[HSE06] a Ge dangling bond (backed by three Ge) with added O near the interface of GeO2 on Ge(001), 1.4 Å into the Ge from interface 2 (remark: one site in one model; shallow levels aren't counted; a lower structure may be missing; the passivant also bonds to other atoms): stable charge q for E_V ≤ E_F ≤ E_C of Ge = -1 e